Calculated properties

1. Te–Al pair in 3 µm thick Si doped to 1.2 × 10¹⁵ cm⁻³: VASP (PBE, full mesh) first defect level above the valence band maximum 0.866 eV, energy distance from the last level up to the conduction band 0.288 eV, base-10 logarithm of the dark current density -19.9 A/cm²
2. Se–Ga complex in the 8 µm Si layer doped at 3×10¹⁴ cm⁻³: PBE plus HSE06's difference at one k-point, with HSE06 band edges first defect level above the valence band maximum 0.905 eV, energy distance from the last level up to the conduction band 0.249 eV